Calculated properties

ScCuP2Se6 [P-31c] was studied in r2SCAN+D3(BJ), where its volume equals 23.0 A^3/atom. Within r2SCAN+rVV10, Au5Cr3 [Cmmm] (under 6 GPa pressure) (remark: not the ground state) is found to have a net spin moment of 1.59 μ_B/atom. Within LDA, Co4CuMnSn2 [P4/mmm] (+0.75% (001) biaxial strain) is found to have a mean density of states in a window of roughly ±0.4 eV centred on EF of 1.032 states/eV per atom, a spin polarisation of the electronic states near the Fermi level of -6.52 % and a largest atomic spin magnetic moment of 2.853 μB. BiNdO2Te [P21/m] was studied in MACE-MPA-0 (machine-learned potential), where its G_VRH equals 17.56 GPa, its polycrystalline Young's modulus (Hill) equals 48.32 GPa, its VRH Poisson's ratio equals 0.376, its polycrystalline longitudinal sound velocity equals 3.426 km/s, its vt (polycrystal) equals 1.530 km/s and its θD^el equals 181.5 K. AlIn4P4Sb [Imm2] was studied in MACE-MPA-0 (machine-learned potential), where its wavenumber of the lowest-lying optical phonon at the Brillouin zone centre (negative if imaginary) equals 43.62 cm-1. Within MACE-MPA-0 (machine-learned potential), RhSbTe [Pmn21] is found to have a formation energy of -0.53 eV atom⁻¹. Within r²SCAN, Al6AsN5 [Cm] is found to have a computed bandgap of 1.69 eV. Within r²SCAN, HfMoSn2S8 [C2/m] (+1.6% biaxial strain in the (001) plane) is found to have an a-axis length of 12.81 Å, a unit cell dimension b of 7.534 Å, a unit-cell edge length c of 7.081 Å, a density of 4.501 g cm⁻³, an average nearest-neighbour interatomic distance of 2.492 Å and a shortest Hf–neighbor distance in the first coordination shell of 2.543 Å. Within TM, Ga4Ir8LiMgZn2 [I4/mmm] is found to have a mean density of states in a window of roughly ±0.4 eV centred on EF of 0.442 states/eV per atom. Within evGW@r2SCAN, Al3O7Sb [R3m] (constrained to the Al3PO7 lattice) is found to have a computed minimum direct band gap of 5.120 eV. MoCo5 [Cmmm] was studied in SevenNet-l3i5 (machine-learned potential), where its bulk modulus B equals 223 GPa. Within r²SCAN, AsKN2 [Fd-3m] is found to have a strong optical absorption onset E_onset at 10 μm⁻¹ of 3.356 eV, a reflectance (589 nm) of 14.13 %, a refractive index n (λ = 589 nm) of 2.204, an optical extinction coefficient at a wavelength of 589 nm of 0.044, a refractive index n (λ = 193 nm) of 2.078 and an optical extinction coefficient at a wavelength of 193 nm of 0.981.